First-principles data

Q: What does HSE06 give for cubic Br6 Fr2 K1 Y1 in Fm$\bar{3}$m?
A: The calculated max. energy gap near E$_{F}$ is 5.338 eV and the calculated occupied-unoccupied gap is 5.338 eV.

Task: estimate the SevenNet-0 (machine-learned potential) result for tetragonal Mo2 Si10 Ta1 W2 in I4/mmm.
Answer: formation energy from the elements -0.48 eV/atom